compound & symmetry & case & functional & remark & result \\
\hline
ZnO & - & Mg at the Zn position next to Ag at the Zn position, charge -1, atom: Mg with 4 O at 1.91 to 1.96 Å, part of the defect & PBEsol ΔSCF on r2SCAN geometries & such values missed their lab check, which had only other elements; the frozen core may make Mg's shifts 10 to 20% too large & core-level Mg 2p binding-energy shift (relative to Mg on Zn's site at charge 0) -0.53 eV \\
H interstitial near the HfSiO4–Si(001) interface & - & 7.6 Å into a-HfSiO4 from interface 2, where HfSiO4 meets the lower (001) face of Si, +1 charge: 1 O neighbour(s), -1 charge: 1 Si neighbour(s) & HISS & one site in one model; the same calculation in HSE06 missed its lab check & transition level above valence band of Si (+1/-1) 0.62 eV \\
GaN(10-10) with one NH2 on each top Ga and one H on each top N, with adsorbed HBr & - & coverage 1.01 per nm², reacted: split into Br (unbound) and H (on N), 1 Br-H bond opened & r2SCAN+rVV10 & not checked against measurements; other products may be lower & reactive adsorption energy from the gas (negative if exothermic) -1.81 eV \\
clean AlN(10-10) & - & Mo atom (bonded to 6 C) of intact adsorbed Mo(CO)6, coverage 1.08 × 10¹⁴ cm⁻² & PBEsol ΔSCF on r2SCAN+rVV10 geometries & its lab check passed, but had no case like this; its calibration, in a metal, may not carry over; a bond of the surface opens; less sure for a transition metal in a compound & core-level Mo 3d5/2 binding energy (from the vacuum level of the adsorbate-free surface, calibrated to one measured line) 232.25 eV \\
zircon-type HfSiO4 & - & Sc at the Hf position, charge +1, spin 1, about C1 symmetry, nucleus: O with 1 Si at 1.60 Å, 1 Hf at 2.19 Å and 1 Sc at 2.29 Å, 2.73 Å from the atom with the most spin & HSE06 hybrid DFT & a lower, rearranged state exists & principal ¹⁷O hyperfine value (smallest in size) 2.39 MHz; principal ¹⁷O hyperfine value (middle in size) -4.76 MHz; principal ¹⁷O hyperfine value (largest in size) -13.8 MHz; core-polarization part of the isotropic ¹⁷O hyperfine coupling 6.28 MHz \\
bixbyite In2O3 & Ia-3, cubic & Si interstitial, q = +4, without phonon-carrier scattering & PBEsol (partly with r2SCAN force constants) + T-matrix and Boltzmann transport & the same calculation in r2SCAN missed its lab check on dopants that give free carriers; the defect's scattering is probably a little low & lattice thermal conductivity at 300 K (1e17 defects/cm³) 12.8 W/(m K); lattice thermal conductivity at 300 K (1e18 defects/cm³) 12.7 W/(m K); lattice thermal conductivity at 300 K (1e19 defects/cm³) 11.8 W/(m K); lattice thermal conductivity at 300 K (1e20 defects/cm³) 8.04 W/(m K) \\
hydroxylated α-Al2O3(0001), with 15.3 bridging OH per nm² & - & band of the symmetric Al-C stretch of CH3 bonded to Al (3 modes per cell) at the reacting site after the step O-SiMe3* + Al2Me6 → O-Al2Me5* + SiMe4 (earlier: SiMe3(NMe2) binds at O-H and loses NMe2 as HNMe2), 1.4 nm² cell & GGA-PBEsol & not checked against measurements; the product may have lower forms; less sure, as it couples to atoms that were held & infrared intensity (per cell, field normal to the surface) 20 km/mol \\
reaction Ru(acac)3* → Ru(CH3C(O)CC(CH3)O)(acac)2* + H* on Al-terminated RuAl(100) precovered with 22.3 Ru per nm² & - & 1.61 nm² cell, acac: acetylacetonate & optB88-vdW//rev-vdW-DF2 & the same calculation in rev-vdW-DF2 missed its lab check on clean surfaces' barriers; the search may have missed a lower arrangement of the layer & activation barrier from the adsorbed reactant 1.15 eV; energy of the transition state relative to the gas-phase reactant -6.04 eV \\
interstitial O at the metastable form of the coincidence interface of Si-terminated NiSi2(111) with N-terminated TiN(111) & - & solute coverage 1 atom per 0.88 nm², 7:12 coincidence cell, 10.9° rotation, TiN strained -2.8% and -2.8% & GGA-PBEsol & the same calculation in r2SCAN missed its lab check; an idealized interface, with no sites tried inside the TiN; the clean interface may be only metastable; the fracture surfaces are metastable; a lower, rearranged form on a fracture surface isn't counted; the conductor would break within itself first & Rice-Wang change in the work of separation per solute atom (negative if embrittling) (solute on the NiSi2 fracture surface) -1.42 eV \\
GaP & - & Zr at the Ga position, charge -1, spin 1, about Td symmetry, nucleus: Ga with 4 P at 2.36 Å, 6.69 Å from the atom with the most spin, mean of 12 alike & DD-PBE0 on HSE06 geometries & a mean over unlike nuclei or directions; the isotropic part lacks core polarization & isotropic ⁶⁹Ga hyperfine coupling a 5.10 MHz; axial ⁶⁹Ga hyperfine coupling b (A∥ = a + 2b) 0.07 MHz \\
stibnite (Sb2S3) & - & Al interstitial, with the chemical potential of aluminum at 0 eV with respect to the elemental reference phase & r2SCAN+rVV10 with HSE06 band edges & a lower state may be missing; not checked against measurements & formation energy with Fermi level at valence band top (charge +3) -4.15 eV; formation energy with Fermi level at valence band top (charge +2) -2.89 eV; formation energy with Fermi level at valence band top (charge +1) -2.09 eV; formation energy with Fermi level in mid gap -1.41 eV \\
H-terminated Si(110) (one H per surface Si atom) & - & etch step H2O2(g) → H2O (near the surface, with no covalent bond to it) + O (on the site's own Si and its neighbour Si), with the surface's Si-Si parted (the first reaction of H2O2 near the Si-Si back bond of (*Si)(*SiH)SiF2; once the site has reacted with 1 HF), simulation box with 1.25 nm² in-plane area & HSE06-D3(BJ)//r2SCAN+rVV10 & r2SCAN+rVV10 missed its lab check on barriers; another bond may react more easily & activation barrier (from the adsorbed state) 0.63 eV; transition-state energy (relative to the separated reactants) 0.35 eV; reverse barrier 5.82 eV \\
AlI3(ad) → AlI2(ad) + I(ad) on Al/Sc-terminated Al3Sc(111) precovered with 16.4 × 10¹⁴ Al atoms/cm² & - & slab area 1.16 × 10⁻¹⁴ cm² per cell & harmonic transition-state theory on r2SCAN+rVV10//rev-vdW-DF2 & the same calculation in rev-vdW-DF2 missed its lab check on clean surfaces' barriers; the surface itself rearranges; the layer rearranges into a lower form than its reference; an adsorbed state may be short-lived; counts from the reactant's rearranged layer; may be too fast, as any rise to the separated fragments isn't counted & log10 of the forward rate constant in s⁻¹ (200 °C) 9.7; log10 of the forward rate constant in s⁻¹ (300 °C) 10.1; log10 of the forward rate constant in s⁻¹ (400 °C) 10.5 \\
cubic Y2O3 & Ia-3 & Ca on Y's site next to N on O's site, in its lowest form at each charge & r2SCAN meta-GGA & the supercell may bias an open shell's anisotropy; not checked against measurements & slope of the formation energy with tensile biaxial strain in the (001) plane (charge -1, Fermi level at the valence band top, minimum over orientations) -66 meV/%; slope of the formation energy with tensile biaxial strain in the (001) plane (charge -1, Fermi level at the valence band top, maximum over orientations) -40 meV/%; slope of the formation energy with tensile strain under uniaxial stress along [110] (charge -1, Fermi level at the valence band top, minimum over orientations) -42 meV/%; slope of the formation energy with tensile strain under uniaxial stress along [110] (charge -1, Fermi level at the valence band top, maximum over orientations) -11 meV/% \\
rutile SnO2 & P42/mnm & In on Sn's site, charge +1, spin 1, about C2v symmetry, nucleus: Sn with 6 O at 2.01 to 2.18 Å, 2.18 Å from the atom with the most spin, mean of 2 alike & PBEsol on HSE06 geometries & not a gapped ground state in this method & net spin on the atom (in its Voronoi cell) -0.006 electrons \\
monoclinic ZrO2 & P2_1/c, monoclinic & Ti at the Zr position, total magnetic moment 2 μB for q = +2 and 1 μB for q = +1 & DD-r2SCAN & the same atoms are lower as another defect; the host itself traps this carrier about as well & transition level above valence band (+2/+1) 0.67 eV; transition level below conduction band (+2/+1) 5.34 eV \\
P21/c Hf0.5Zr0.5O2 with Se substituting for 6.25% of the anions & - & stress-free, Hf16Zr16O60Se4 SQS supercell, one configuration & GGA-PBEsol & not checked against measurements & shortest edge of the pseudocubic cell 5.205 Å; middle edge of the pseudocubic cell 5.247 Å; longest edge of the pseudocubic cell 5.281 Å \\
monoclinic Ga2O3 & - & vacancy on the O sublattice next to Ca at the Ga position, charge +3, spin 1, on the Ga site with 4 O at a mean 1.84 Å and the O site with 3 Ga at a mean 1.91 Å, about C1 symmetry, nucleus: Ga with 4 O at 1.81 to 1.91 Å, 1.91 Å from the atom with the most spin, mean of 2 alike & HSE06 hybrid DFT & - & quadrupole coupling eQVzz/h of ⁶⁹Ga 32.0 MHz; field-gradient asymmetry η 0.27; net spin on the atom (in its Voronoi cell) -0.007 electrons; net s spin on the atom (in its PAW sphere) -0.004 electrons; net p spin on the atom (in its PAW sphere) -0.010 electrons; net d spin on the atom (in its PAW sphere) 0.004 electrons \\
surface reaction WOF4* → WF4* + O* on silicon-terminated tetragonal WSi2(112) precovered with 4.8 CH3/nm² & - & slab area 1.24 × 10⁻¹⁴ cm² per cell & harmonic transition-state theory on optB88-vdW//rev-vdW-DF2 & the same calculation in rev-vdW-DF2 missed its lab check on clean surfaces' barriers; the surface itself rearranges; the layer rearranges into a higher form than its reference, and a lower one may exist; a lower path may have been missed; DFT didn't follow the whole path; may be too fast, as any rise to the separated fragments isn't counted & log10 of the forward rate constant in s⁻¹ (200 °C) -2.8; log10 of the forward rate constant in s⁻¹ (300 °C) -0.3; log10 of the forward rate constant in s⁻¹ (400 °C) 1.4; log10 of the reaction probability per collision from the gas (300 °C, if the layer doesn't block it) -12.1 \\
interstitial B at the B20 CoSi(001)/N-terminated TiN(111) interface & - & solute coverage 1 atom per 1.15 nm², 6:15 coincidence cell, 0° rotation, TiN strained 1.5% and -2.4% & GGA-PBEsol & not checked against measurements; an idealized interface, with no sites tried inside the TiN; the interface was relaxed in a higher electronic state & segregation energy from an interstitial site in bulk CoSi (negative if bound) (most stable site) -3.27 eV \\
ZrSi2 & Cmcm & Al migration by the vacancy mechanism, on Si's site, paired with a vacancy of Si, axes c < a < b, rich limits set by the pure elements or spontaneous vacancies, ignoring other compounds & optB86b-vdW on r2SCAN geometries & the same calculation in r2SCAN missed its lab check; diffusion in real samples may be far faster & activation energy of diffusion with equilibrium vacancies (Zr-rich) 1.22 eV; activation energy of diffusion with equilibrium vacancies (Si-rich) 2.22 eV \\
AlAs (F-43m) with Cd on 3.12% of the Al sites (6.8×10²⁰ cm⁻³) & - & periodic array of neutral dopants, at the undoped r2SCAN lattice, no spin-orbit coupling & TASK on r2SCAN geometries & the same calculation in HSE06 missed its lab check & calculated change in the band gap on doping (between the host-like band edges) -0.098 eV \\
amorphous SiO2 with 4.1 OH per nm² & - & reaction O-H* + O-BF2* → (O)2BF* + HF (later ligand exchange; following O-H* + BF3 → O-BF2* + HF; the grafted B is bonded to one O and one OH of the surface), 1.45 nm² cell & r2SCAN+rVV10 & one patch of a glass that a learned potential made & highest occupied level of the slab (after the step, with any gaseous product gone, relative to vacuum) -8.13 eV; lowest unoccupied level of the slab (after the step, with any gaseous product gone, relative to vacuum) -1.77 eV; change in the cell's outward dipole (after the step, with any gaseous product gone, from the surface before the step) 0.68 e Å \\
4H-SiC(000-1):H (one H per top C atom) following adsorption of 6.1 HCl per square nanometre & - & periodic surface cell, 0.98 nm² in area & r2SCAN+rVV10 & a rebuilt layer, which a real surface needn't reach; on the hexagonally stacked one of this polytype's two terraces; this method missed its lab check on level shifts & shift of the vacuum level from the unmodified surface (against the potential deep in the slab) 1.45 eV \\
amorphous Ga-Zn mixed oxide with a molar Ga-to-Zn ratio of 2:1 & - & O atom (neighbours Ga at 1.89 Å (which has 4 O), Ga at 1.92 Å (4 O), Ga at 1.94 Å (4 O); 2.19 Å from the defect) at an O vacancy (charge +2; the missing O was bonded to 3 Ga; nearest metals Ga at 1.7 Å, Ga at 1.9 Å, Ga at 2.5 Å, Ga at 3.3 Å and Zn at 3.3 Å), broadening width 1 eV, energies corrected to reproduce the experimental peak in ZnO & r2SCAN with a full core hole & not checked against measurements; a learned potential made the glass; includes a lasting rearrangement of the glass & peak cross-section of the O K-edge absorption (1st of 2 peaks) 1.45 Mb; peak cross-section of the O K-edge absorption (2nd of 2 peaks) 0.62 Mb \\
oxygen vacancy with incorporated fluorine near the interface between amorphous HfO2 and the amorphous Al2O3 beneath it & - & in the amorphous HfO2, 5.5 Å away from interface 1 & HSE06 hybrid DFT & one site in one model; includes a wider rearrangement of the stack; not checked against measurements & binding energy (positive if bound) relative to a free F atom (charge +1 before and after) 7.04 eV; binding energy (positive if bound) relative to a free F atom (Fermi level at the CBM of amorphous HfO2) 5.64 eV \\
RhCl on MnP-type RhSi(011) (axes b < a < c), Si termination, precovered with 3.8 Cl per nm² & - & slab area 1.58 × 10⁻¹⁴ cm² per cell & optB88-vdW//rev-vdW-DF2 & the same calculation in rev-vdW-DF2 missed its lab check on clean surfaces & formation energy (against Rh(s), HCl(g) and H2(g)) -0.83 eV \\
third transition state (TS3) in the mechanism by which HF breaks the Si–N bond of SiF3-N(CH3)SiH3 (a cluster representing SiCN) in water & - & 3 further explicit waters, etchant at 1 mol/L, associative path; at this point: Si-O forms & ωB97M-V/SMD//B3LYP-D4 & - & Si-N Wiberg bond order (bond to the leaving group) 0.48; intrinsic atomic orbital charge on the central Si 2.03 e; intrinsic atomic orbital charge on the leaving N -0.80 e; Si-O Wiberg bond order (forming bond) 0.05 \\
cleavage of the Si–Si bond in the Si cluster model Si(OH)3-SiH2SiH3 by HF in water & - & microsolvated by 3 extra waters, 1 mol/L etchant, associative route & LC-ωPBE-D3(BJ)/SMD//B3LYP-D4 & this method missed its lab check; the change with temperature is unreliable & log10 of the Eyring rate per bond in s⁻¹ (80 °C, 1 mol/L of etchant) -1.2 \\
missing Si atom near the SiO2/4H-SiC(1-100) interface & - & site coordinated to 4 C in the 4H-SiC layer, at a distance of 3.8 Å from interface 2 & HSE06 hybrid DFT & one site in one model; the defect moves or rebonds away from this site & net spin moment (charge state 0) 2 μB; shortest distance across the vacancy, C-C (charge state 0) 1.56 Å; largest Hirshfeld spin of one atom, on C (charge state 0) 0.47 μB \\
cubic InP & F-43m, cubic & substitutional Mn on the In site at the In-core 90° Shockley partial, Burgers vector 1/6⟨112⟩, line along ⟨110⟩, glide plane (111), core structure: glide set, with the double-period reconstruction, one defect per 16.7 Å of line & r2SCAN meta-GGA & this method missed its lab check in Si; includes the potential of a charged line, which depends on the cell & binding energy to the dislocation (positive if they attract, Fermi level 64% of the way up the gap, charge +1 at the core and -1 in the bulk) 0.30 eV; binding energy to the dislocation (positive if they attract, charge +1) 1.46 eV; binding energy to the dislocation (positive if they attract, charge -1) -0.26 eV \\
amorphous indium gallium zinc oxide with an atomic ratio of In:Ga:Zn = 1:4:1 & - & Ga atom (bonded to 5 O; to 6 O without the defect; 2.31 Å from the defect) at an O vacancy holding two H (charge 0; as two H on metals; the missing O was bonded to 1 In, 1 Ga and 2 Zn; nearest metals Zn at 1.9 Å, Zn at 2.0 Å, In at 2.2 Å, Ga at 2.3 Å and Ga at 3.6 Å) & HSE06 on r2SCAN geometries & such values missed their lab check; a learned potential made the glass; includes a lasting rearrangement of the glass & quadrupole coupling C_Q of ⁷¹Ga -9.5 MHz \\